Calculated properties

a two-dimensional SnTe monolayer with the SnS-type lattice (strained by +2% along armchair and clamped along zigzag, atoms relaxed from a polar structure) was studied in r²SCAN+rVV10 (remark: not checked against measurements), where its lattice constant along the armchair axis equals 4.697 Å, its lattice constant along the zigzag axis equals 4.501 Å, its thickness between its outer atomic planes equals 2.99 Å, its polar displacement of the metals along the armchair axis equals 0.290 Å, its in-plane 2D polarization equals 269 pC/m and its effective charge of a metal atom over its polar displacement equals 6.1 e.
a single-layer SnS sheet with the SnS-type lattice (-1% in-plane biaxial strain, relaxed starting from a polar phase) was studied in GGA-PBEsol (remark: not checked against measurements), where its lattice constant along the armchair axis equals 4.047 Å, its lattice constant along the zigzag axis equals 4.004 Å, its thickness between its outer atomic planes equals 2.89 Å, its polar displacement of the metals along the armchair axis equals 0.086 Å, its in-plane 2D polarization equals 85 pC/m and its effective charge of a metal atom over its polar displacement equals 5.0 e.
Within r²SCAN+rVV10, a two-dimensional GeS monolayer with the SnS-type lattice (+2% in-plane biaxial strain, relaxed starting from a polar phase) (remark: not checked against measurements) is found to have a lattice constant along the armchair axis of 4.688 Å, a lattice constant along the zigzag axis of 3.606 Å, a thickness between its outer atomic planes of 2.59 Å, a polar displacement of the metals along the armchair axis of 0.744 Å, an in-plane 2D polarization of 536 pC/m and an effective charge of a metal atom over its polar displacement of 3.8 e.
a two-dimensional SnSe monolayer with the SnS-type lattice (zigzag-direction strain of +4%, laterally clamped, geometry optimization from a polar state) was studied in DFT-LDA (remark: not checked against measurements; the polar form is unstable; another form is lower than the polar one), where its lattice constant along the armchair axis equals 4.197 Å, its lattice constant along the zigzag axis equals 4.366 Å, its thickness between its outer atomic planes equals 2.67 Å, its polar displacement of the metals along the armchair axis equals 0.120 Å, its in-plane 2D polarization equals 106 pC/m and its effective charge of a metal atom over its polar displacement equals 5.0 e.
Within r²SCAN+rVV10, a two-dimensional GeSe monolayer with the SnS-type lattice (-1% in-plane biaxial strain, relaxed starting from a polar phase) (remark: not checked against measurements) is found to have a lattice constant along the armchair axis of 4.570 Å, a lattice constant along the zigzag axis of 3.735 Å, a thickness between its outer atomic planes of 2.58 Å, a polar displacement of the metals along the armchair axis of 0.547 Å, a 2D stress along the armchair axis (positive if tensile) of -0.40 N/m and a 2D stress along the zigzag axis (positive if tensile) of -0.74 N/m.